Simulation summary

AgPbF4 (I4/mcm) by r²SCAN -> computed volume deformation potential of the minimum direct band gap 2.49 eV, fractional change in magnetic moment per fractional change in volume 0.28, bulk modulus under hydrostatic loading 66.2 GPa
Ba2TaN3 (C2/c) by r²SCAN -> computed volume deformation potential of the minimum direct band gap 0.82 eV, bulk modulus under hydrostatic loading 65.3 GPa
monoclinic FeNbO4 (P2/c) by r²SCAN+U -> computed volume deformation potential of the minimum direct band gap -0.57 eV, fractional change in magnetic moment per fractional change in volume 0.06, bulk modulus under hydrostatic loading 200 GPa
CuGa5Te8 (P-42m) by r²SCAN+rVV10 -> computed volume deformation potential of the minimum direct band gap 2.98 eV, bulk modulus under hydrostatic loading 39.0 GPa
ordered Sn0.75Ge0.25S (Pm) by r²SCAN+rVV10 -> computed volume deformation potential of the minimum direct band gap 4.87 eV, bulk modulus under hydrostatic loading 30.0 GPa
CuCN2 (Cmcm) by r²SCAN -> computed volume deformation potential of the minimum direct band gap -0.04 eV, fractional change in magnetic moment per fractional change in volume 0.20
Ba3ZnNb2O9 (P-3m1) by r²SCAN -> computed volume deformation potential of the minimum direct band gap -2.36 eV, bulk modulus under hydrostatic loading 148 GPa
mariinskite (BeCr2O4) by r²SCAN+U -> computed volume deformation potential of the minimum direct band gap -2.06 eV, fractional change in magnetic moment per fractional change in volume 0.24, bulk modulus under hydrostatic loading 221 GPa
Ga4GeSb2Te (I-42m) by r²SCAN+rVV10 -> computed volume deformation potential of the minimum direct band gap -5.94 eV, bulk modulus under hydrostatic loading 55.5 GPa
AgPtO2 (P2/m) by r²SCAN -> computed volume deformation potential of the minimum direct band gap -1.90 eV, bulk modulus under hydrostatic loading 139 GPa
BaAg2MgV2O8 (P-3) by r²SCAN -> computed volume deformation potential of the minimum direct band gap 0.93 eV, bulk modulus under hydrostatic loading 90.8 GPa
Bi3WO7 (C2) by r²SCAN+U -> computed volume deformation potential of the minimum direct band gap -1.11 eV, fractional change in magnetic moment per fractional change in volume 0.14, bulk modulus under hydrostatic loading 103 GPa